{"compound": "amorphous InGaZnO_x (In/Ga/Zn molar ratio 10/1/1)", "system": "In atom (neighbours O at 2.05, 2.06, 2.13, 2.24 and 2.25 Å; nearest metal In at 3.10 Å; 3.58 Å from the defect) at an O vacancy (charge +2; the missing O was bonded to 2 In and 1 Ga; nearest metals Ga at 1.3 Å, In at 2.4 Å, In at 2.5 Å, Zn at 2.9 Å and In at 3.3 Å)", "method": "DFT (r2SCAN)", "remark": "not checked against measurements; a learned potential made the glass; includes a lasting rearrangement of the glass; without the cell's charged background, about 0.2 eV higher per unit of positive charge; with the core hole its sign may differ", "initial-state In 1s binding energy relative to the average for indium in the defect-free film [eV]": -0.20, "initial-state chemical shift of the In 1s XPS binding energy from the same atom's defect-free value [eV]": -0.35}
{"compound": "ferroelectric o-phase (Pca21) ZrO2 (111) layer between two grounded Ru (0001) contacts", "system": "6 cation planes thick, hcp Ru strained to fit the film, abrupt single-domain model, polarization counted from cubic fluorite, with 1/2 O added for each outermost cation at its top interface, polarized away from the top interface", "method": "PBEsol on r2SCAN+rVV10 geometries", "remark": "not checked against measurements", "out-of-plane E-field in the film (negative if depolarizing) [MV/cm]": -1.2}
{"compound": "silicon (100) surface in the 2×1 reconstruction with one fluorine atom at each end of every dimer", "system": "etch step (*Ge)2(*GeF)SiF + F2(g) → (*Ge)(*GeF)SiF2 + *GeF (F2 breaking the Si-Ge back bond; Ge in place of three of the site's Si neighbours), simulation cell of 1.18 nm²", "method": "r2SCAN+rVV10", "remark": "not checked against measurements", "relative energy of the product (separated reactants = 0) [eV]": -6.60}
{"compound": "reaction Ir(acac)(CO)2* → Ir(CH3C(O)CC(CH3)O)(CO)2* + H* on Ir(211) precovered with 7.7 NH per nm²", "system": "1.82 nm² cell, acac: acetylacetonate", "method": "harmonic transition-state theory on rev-vdW-DF2", "remark": "this method missed its lab check on clean surfaces' barriers; the barrier may be far too high, as the path may not begin at the reactant's lowest pose; may be too fast, as any rise to the separated fragments isn't counted", "log10 of the probability of reaction per impinging gas molecule at 300 °C, provided the layer does not block it": 0.0}
{"compound": "4H-SiC", "system": "Mg at the Si position adjacent to Ga at the Si position, 4H polytype, charge -1, Cs symmetry, local vibrational mode: the 2nd highest of 3, mostly of atoms other than the defect's Mg, in a phonon gap", "method": "RPBE at r2SCAN's lattice", "remark": "its lab check passed, but had no case like this; the ground state's spin is unsure", "vibrational frequency in the harmonic approximation [cm⁻¹]": 674}
{"compound": "Sn(NH2)2Cl2···NH3 precursor complex on the gas-phase protolysis pathway to Sn(NH2)3Cl + HCl", "system": "S = 0", "method": "r2SCAN-D4//ωB97X-D3(BJ)", "remark": "not checked against measurements", "relative enthalpy ΔH at 298 K (isolated reactants taken as zero) [kJ/mol]": -52.6}
{"compound": "the reaction Sc(Me-amd)Cp2(g) + 4 Al(CH3)3(g) → Al3Sc(s) + AlCp(g) + 19/2 C2H4(g) + 2 HCN(g) + 5 H2(g)", "system": "Me-amd: N,N'-dimethylacetamidinate", "method": "rev-vdW-DF2", "remark": "this method missed its lab check, putting depositions too far uphill", "ZPE-uncorrected reaction energy (electronic energies only) [eV]": 13.12, "Gibbs reaction energy at 200 °C, all gases at 1 bar each [eV]": 4.70, "Gibbs reaction energy at 300 °C, all gases at 1 bar each [eV]": 3.19, "Gibbs reaction energy at 400 °C, all gases at 1 bar each [eV]": 1.71}
{"compound": "Mn-for-Al substitution at the NiAl(110)‖w-AlN(000-1) (N-terminated) coincidence interface", "system": "solute occupying the most open Al site, one per 0.93 nm², surface cells matched 8:11, rotated by 12.4°, AlN strained 3.7% and -2.7%", "method": "DFT (r2SCAN)", "remark": "not checked against measurements; an idealized interface, with no sites tried inside the AlN", "energy of the segregated solute minus that of the solute on a substitutional site in bulk NiAl [eV]": 0.00}